Calculated properties

Si(111) surface with every top-layer atom capped by a single H, recoil ejection of H from the surface, topmost H, bonded to 1 surface Si atom, initial velocity along the outward normal, 1.15 nm² supercell, T = 0 K | r²SCAN molecular dynamics (remark: this method missed its lab check on differences between elements' cohesive energies; from the kinematics of one elastic head-on hit from behind, so not a sputtering threshold) | min. He ion impact energy for threshold recoil 5.52 eV | min. Ne ion impact energy for threshold recoil 19.6 eV | min. Ar ion impact energy for threshold recoil 36.9 eV | min. Kr ion impact energy for threshold recoil 75.5 eV | min. Xe ion impact energy for threshold recoil 117 eV | minimum incident electron energy to transfer the threshold recoil energy 1.63 keV
clean m-HfO2(-111), recoil ejection of Hf from the surface, outward normal impulse on the hafnium atom, bound to the surface via 6 oxygen neighbors and recessed 0.91 Å from the highest atom, 1.31 nm² simulation cell at 0 K | r²SCAN molecular dynamics (remark: not checked against measurements; may be off, as the trajectory didn't conserve energy well; it probably has to squeeze past another atom; from the kinematics of one elastic head-on hit from behind, so not a sputtering threshold) | min. He ion impact energy for threshold recoil 197 eV | min. Ne ion impact energy for threshold recoil 46.2 eV | min. Ar ion impact energy for threshold recoil 28.2 eV | min. Kr ion impact energy for threshold recoil 19.4 eV | min. Xe ion impact energy for threshold recoil 17.3 eV | minimum incident electron energy to transfer the threshold recoil energy 779 keV
SiO2(101) (α-cristobalite) with a surface F density of 4.9 nm⁻², recoil ejection of F from the surface, kick 25° from the outward normal at a random open azimuth to the F atom, which has 1 F-Si bond to the surface and is outermost, 1.63 nm² cell at 0 K | r²SCAN molecular dynamics (remark: not checked against measurements; from the kinematics of one elastic head-on hit from behind, so not a sputtering threshold) | min. He ion impact energy for threshold recoil 14.0 eV | min. Ne ion impact energy for threshold recoil 8.08 eV | min. Ar ion impact energy for threshold recoil 9.24 eV | min. Kr ion impact energy for threshold recoil 13.4 eV | min. Xe ion impact energy for threshold recoil 18.3 eV | minimum incident electron energy to transfer the threshold recoil energy 65.7 keV